Calculated properties

Calculations on CoRhAs (space group F-43m) with r²SCAN yield an interband ε2 (0.5 eV) of 43, an interband ε2 (0.75 eV) of 22, an interband ε2 (1 eV) of 22, an interband ε2 (1.25 eV) of 27, an interband ε2 (1.5 eV) of 30 and an interband ε2 (2 eV) of 23.
With r²SCAN, we obtain for Au₂CaSb (space group Pmmm) (remark: metallic, and in good metals electrons carry most of the heat) a bulk over shear modulus of 2.31, a longitudinal sound speed of 3.19 km/s, a transverse sound speed of 1.67 km/s, a mean sound speed of 1.87 km/s, a Debye temperature of 195 K and a minimum lattice thermal conductivity of 0.44 W/(m K).
Calculations on BiY₂Tl₃S₆ (space group C2/m) with r2SCAN+rVV10 yield a mean electron effective mass of 0.31 m_e.
With r²SCAN, we obtain for AlAgY (space group Pnma) a mean Bader charge (Y) of 1.65 e, a mean Bader charge (Ag) of -1.92 e and a mean Bader charge (Al) of 0.27 e.
Calculations on Mn2TaAl (space group P4/mmm) with r²SCAN yield an interband ε2 (0.5 eV) of 25, an interband ε2 (0.75 eV) of 23, an interband ε2 (1 eV) of 26, an interband ε2 (1.25 eV) of 25, an interband ε2 (1.5 eV) of 23 and an interband ε2 (2 eV) of 19.
Calculations on Ca2CeWO6 (space group R-3) with r2SCAN+U yield a volume of 14.0 Å³/atom.
With r2SCAN+rVV10, we obtain for AuCuAg₂O₄ (space group Immm) (remark: elastically unstable) an elastic constant (C11) of 294 GPa, an elastic constant (C12) of 26.9 GPa, an elastic constant (C13) of 127 GPa, an elastic constant (C22) of 53.2 GPa, an elastic constant (C23) of 35.8 GPa and an elastic constant (C33) of 411 GPa.
With r2SCAN+rVV10, we obtain for Rb₂CaSe₂O₆ (space group R3̄m) an energy above hull of 74 meV/atom, a cohesive energy of 4.19 eV/atom and a density of 3.10 g/cm³.
With r2SCAN+rVV10, we obtain for Bi₅ZrY₃ (space group P6₃/mcm) a permittivity at 633 nm (ε1) of 7.5 and a permittivity at 633 nm (ε2) of 27.
With r²SCAN, we obtain for Ir₂La₃O (space group C2/c) an absorption of a small sphere in water (400 to 700 nm) of 13 μm²/μm³ and an absorption of a small sphere in water (700 to 1350 nm) of 5.1 μm²/μm³.
Calculations on Y2Pd4AlSn3 (space group P-4m2) with r²SCAN yield a states at Fermi level with spin-orbit coupling of 0.47 per eV per atom.
Calculations on UP₂S₆ (space group P4₂/m) with r2SCAN+rVV10 yield an electron mass (in the ab plane) of 3.7 m_e and an electron mass (along c) of 5.3 m_e.
Calculations on CaPd4P2 (space group P42/mnm) with r²SCAN yield a reflectance (450 nm) of 48 %, a reflectance (550 nm) of 55 %, a reflectance (633 nm) of 58 % and a reflectance (650 nm) of 59 %.
With r²SCAN, we obtain for Cs2CuCl2F4 (space group I4/mmm) a nearest neighbours (Cu–F) of 1.86 Å, a nearest neighbours (Cl–Cl) of 2.07 Å and a nearest neighbours (Cs–F) of 3.18 Å.
With r2SCAN+rVV10, we obtain for C6H4AgNO2 (space group P21/c) a mean electron effective mass of 3.30 m_e.
Calculations on PtZnBa₃O₆ (space group R3̄c) with r²SCAN yield a bulk modulus of 111 GPa.